First-principles data

Calculations on thallium(0001) deposited on yttrium orthovanadate (100) with r2SCAN+rVV10 (remark: this method failed a lab check: a work of adhesion's change between two substrates) yield a work of separation W_sep of 0.470 J/m2, a work of adhesion (limited to the metal's work of cohesion) of 0.466 J/m2 and a contact angle of 90.3 °.

With r2SCAN+rVV10, we obtain for Pnma Ir2Si(001) on P63/mmc Mg(10-10) a work of separation W_sep of 3.09 J/m2, a shortest nearest-neighbour distance across the interface of 2.56 angstrom and a V_CPD of 1.46 eV.

With r2SCAN+rVV10, we obtain for the cubic gadolinium oxide (110)/perovskite yttrium scandate (100) interface a work of separation W_sep of 1.78 J/m2, a shortest nearest-neighbour distance across the interface of 2.03 angstrom and an interface dipole of -0.891 eV.

With r2SCAN+rVV10, we obtain for the orthorhombic dicalcium silicide (001)/orthorhombic thallium fluoride (100) interface a work of separation W_sep of 0.621 J/m2, a shortest nearest-neighbour distance across the interface of 2.17 angstrom and an interface dipole of -0.333 eV.

With r2SCAN+rVV10, we obtain for the fcc copper(100)/cubic copper niobium sulfide (100) interface (remark: this method failed a lab check: work of separation) a work of separation W_sep of 1.10 J/m2.

Calculations on the orthorhombic zinc silicon nitride (010)/cubic argon(100) interface with r2SCAN+rVV10 yield a work of separation W_sep of 0.207 J/m2, a shortest nearest-neighbour distance across the interface of 2.99 angstrom and an interface dipole of 0.640 eV.

With r2SCAN+rVV10, we obtain for the orthorhombic Sr3As4(110)/tetragonal barium calcium tungstate (001) interface a work of separation W_sep of 0.954 J/m2, a shortest nearest-neighbour distance across the interface of 2.43 angstrom and an interface dipole of 0.858 eV.

Calculations on the tetragonal tin(110)/hexagonal chromium antimonide (10-11) interface, coincidence cell 2 with r2SCAN+rVV10 yield a work of separation W_sep of 1.69 J/m2, a shortest nearest-neighbour distance across the interface of 2.75 angstrom and a V_CPD of 0.866 eV.

With r2SCAN+rVV10, we obtain for the orthorhombic Na2PtO2(011)/rhombohedral CaSnF6(01-12) interface a work of separation W_sep of 0.768 J/m2, a shortest nearest-neighbour distance across the interface of 2.10 angstrom and an interface dipole of -2.06 eV.

Calculations on the rhombohedral Ge4As2Te7(0001)/tetragonal hafnium oxide (101) interface with r2SCAN+rVV10 yield a work of separation W_sep of 0.348 J/m2, a shortest nearest-neighbour distance across the interface of 2.91 angstrom and an interface dipole of -0.249 eV.

Calculations on the hexagonal Ta4AlC3(0001)/cubic tantalum nitride (100) interface, coincidence cell 2 with r2SCAN+rVV10 yield a work of separation W_sep of 3.45 J/m2, a shortest nearest-neighbour distance across the interface of 2.22 angstrom and a V_CPD of 1.83 eV.

Calculations on the orthorhombic YGe(010)/oP10-CrB4(001) interface with r2SCAN+rVV10 yield a work of separation W_sep of 2.90 J/m2, a shortest nearest-neighbour distance across the interface of 2.14 angstrom and a V_CPD of -0.436 eV.

With r2SCAN+rVV10, we obtain for I41/amd YVO4(100) on C2/m HgCdO2(100) a work of separation W_sep of 1.14 J/m2, a shortest nearest-neighbour distance across the interface of 2.33 angstrom and an interface dipole of 0.935 eV.

With r2SCAN+rVV10, we obtain for Im-3m W(110) on Imm2 Cu2GeTe3(010) a work of separation W_sep of 2.25 J/m2, a shortest nearest-neighbour distance across the interface of 2.59 angstrom and a V_CPD of 0.200 eV.

Calculations on the α-GaGeTe(0001)/rhombohedral La2GeI2(0001) interface with r2SCAN+rVV10 yield a work of separation W_sep of 0.190 J/m2, a shortest nearest-neighbour distance across the interface of 3.98 angstrom and an interface dipole of -0.0142 eV.

Calculations on the tetragonal copper zinc germanium sulfide (001)/monoclinic bismuth vanadate (010) interface with r2SCAN+rVV10 yield a work of separation W_sep of 0.796 J/m2, a shortest nearest-neighbour distance across the interface of 2.07 angstrom and an interface dipole of -0.497 eV.